DFT results

CV2 (#164); GFN1-xTB (tight binding); K_0 130 GPa
RhAgRu6 (P2/m); MACE-MPA-0 (machine-learned potential); K_0 263 GPa
Mg3SnSe2Te2 (#160); PET-MAD-S 1.6 (machine-learned potential); K_0 52 GPa
Au2AlInO4 (#166), keeping the Au2AlGaO4 lattice; PET-OMat-S (machine-learned potential); K_0 208 GPa
CoWSb2 (#194); DFT (PBEsol); K_0 160 GPa
Y2Mn3NiSi4 (P-4m2); SevenNet-l3i5 (machine-learned potential); K_0 121 GPa
Ti6IrCu (#139); PET-MAD-S 1.6 (machine-learned potential); K_0 119 GPa
AsNO (#24); HSE06 hybrid DFT; K_0 45 GPa
HfRu4Zn2Ge (P4/mmm); DFT (PBEsol); K_0 220 GPa
Fe3GaN (#63); DFT (PBEsol); K_0 216 GPa
Ta3Co7MoAl (#156); PET-OMat-S (machine-learned potential); K_0 222 GPa
Sr3NiO4 (#221); MACE-MPA-0 (machine-learned potential) (remark: not the ground state); K_0 86 GPa
Rh2Ni12CuAg (Cmmm); SevenNet-0 (machine-learned potential); K_0 198 GPa
TiRu2Ni (#123), keeping the WRu2Ni lattice; DFT (PBEsol); K_0 235 GPa
CoPt3Fe12 (#123); PET-OMat-S (machine-learned potential); K_0 166 GPa
Fe2Al3 (#164); MACE-MPA-0 (machine-learned potential) (remark: not the ground state); K_0 113 GPa
Sc2SbTe (R-3m); r2SCAN meta-GGA; K_0 67 GPa
BaYAs (#139); PET-MAD-S 1.6 (machine-learned potential); K_0 42 GPa
Cr2RhPt (Cmmm); MACE-MPA-0 (machine-learned potential) (remark: not the ground state); K_0 174 GPa
ZrTi3Te8 (#166); HSE06+D3(BJ); K_0 37 GPa
YLaAl4 (#216); DFT (PBEsol); K_0 76 GPa
ScHfAl4 (#216); PET-OMAD-S (machine-learned potential); K_0 98 GPa
SrMgGe4 (#191); DFT (PBEsol); K_0 49 GPa
CdSnSe (#160); SevenNet-0 (machine-learned potential) (remark: doubtful: it relaxed to a cell whose proportions differ from the given one's by over 8%); K_0 24 GPa
Li4IrO4 (I4/m); DFT (PBEsol) (remark: not the ground state); K_0 56 GPa
Sc3ZrAu2 (#123); DFT (PBEsol); K_0 96 GPa
KCl2 (#12); rev-vdW-DF2; K_0 15 GPa
AuSbAs (P213), on the lattice of AuBiAs; r2SCAN meta-GGA; K_0 68 GPa
SrN6 (#70); r2SCAN meta-GGA; K_0 43 GPa; vs observed: bulk modulus 26 GPa
KLaI4 (P4/mmm); HSE06 hybrid DFT; K_0 19 GPa
NbV2C (#63); PET-OMat-S (machine-learned potential); K_0 247 GPa
K2SiAs2 (#72); DFT (PBEsol); K_0 23 GPa